* MnCrAl2O4Cl4 (#42): rVV10 largest spin moment on one atom 3.234 μB
* fluorite-type PtGa2 (Fm-3m), Au substituting for Pt, 1 in 8: r2SCAN+rVV10 (remark: doubtful) density of states within about 0.4 eV of the Fermi level 0.404 states/eV per atom